DFT results

## MoRu3 (Pmmn)
DFT-r2SCAN results
mean Bader charge (Mo): 0.81 e
mean Bader charge (Ru): -0.27 e

## MgScO(BO3) (Pmc21)
DFT-r2SCAN results
mean Bader charge (Mg): 1.77 e
mean Bader charge (Sc): 2.11 e
mean Bader charge (B): 2.41 e
mean Bader charge (O): -1.57 e